{"compound": "Zr2PS2", "space_group": "No. 12", "method": "optPBE-vdW", "near-Fermi-level density of states (DOS, window half-width ≈ 0.4 eV) [states/eV per atom]": 0.346}